Computed values

[PBEsol] Hf3ZrSe8 in P-42m: ρ_calc = 7.579 g/cm³, average nearest-neighbor distance = 2.639 Å, a = 6.468 Å, lattice parameter c = 6.591 Å, ⟨d_NN⟩ (Se site, 2-fold coordination) = 2.678 Å
[PBEsol] orthorhombic MgZnSiO4 in I2_12_12_1, +3% shear strain between [010] and [100]: average nearest-neighbor distance = 1.737 Å, smallest first-neighbour distance of magnesium = 1.961 Å, longest Mg–neighbour distance in the first coordination sphere = 1.980 Å
[PBE+D3(BJ)] orthorhombic AlB3N4 in Imm2, at 1 GPa: longest Al–neighbour distance in the first coordination sphere = 1.696 Å, volume change = -2.797 %
[PBE] rhombohedral Ba2CuO2Cl in R-3m, +2% biaxial strain in the (0001) plane, other dimensions held: calculated energy gap = 2.30 eV
[LAK] tetragonal Si2C3 in I-4m2: average volume per atom = 9.5 A^3/atom
[PBE] monoclinic FeTi2S4 in C2/m, +3% biaxial strain in the (001) plane (remark: doubtful: the average over energy may be far from the value at the Fermi level itself, and can even change the other way): electronic density of states near the Fermi level (within about 0.2 eV) = 0.573 states/eV per atom
[EAM (force field)] tetragonal Ti2CoCu in P4/mmm: bulk elastic modulus = 121 GPa
[HSE06@PBE] 3R-MoS2, +2.25% biaxial strain in the (0001) plane, other dimensions held: calculated energy gap = 1.05 eV
[PBE] tetragonal SrPbTi2O6 in P4/mmm, -1% uniaxial strain along [001]: a = 3.962 Å, lattice parameter c = 7.831 Å, ρ_calc = 6.571 g/cm³, average nearest-neighbor distance = 2.129 Å, smallest first-neighbour distance of lead = 2.802 Å, longest Pb–neighbour distance in the first coordination sphere = 2.814 Å
[LDA] Sc2InGaO6 in R3, +1.5% biaxial strain in the (0001) plane: energy difference ΔE with respect to the unstrained lattice = 5.713 meV atom⁻¹, ⟨σ_∥⟩ (tension positive) = 5.413 GPa
[RPBE] trigonal CrMoN2 in P-3m1 (remark: doubtful): electronic density of states near the Fermi level (within about 0.2 eV) = 0.682 states/eV per atom, average Fermi velocity = 4.351 10⁵ m/s
[SevenNet-l3i5 (machine-learned potential)] Ga5PAs4 in R3m, +1% biaxial strain in the (0001) plane, other dimensions held: energy difference ΔE with respect to the unstrained lattice = 2.147 meV atom⁻¹, ⟨σ_∥⟩ (tension positive) = 1.459 GPa
[PET-OMat-S (machine-learned potential)] TiBr3, 2D sheet, +1.5% uniaxial strain along a shortest lattice vector, other dimensions held: energy difference ΔE with respect to the unstrained lattice = -0.351 meV atom⁻¹, 2D uniaxial stress σ (positive in tension) = 0.148 N/m
[HSE06@PBE] tetragonal HfZrGe2O8 in I-4: calculated smallest direct gap = 6.238 eV
[MACE-MPA-0 (machine-learned potential)] cubic Li3TlTe3 in Pm-3m, -0.5% biaxial strain in the (111) plane: energy difference ΔE with respect to the unstrained lattice = 0.172 meV atom⁻¹, ⟨σ_∥⟩ (tension positive) = -0.173 GPa
[PBE+D3(BJ)] rhombohedral Cd2I3Cl in R-3m: average electron effective mass = 0.45 m₀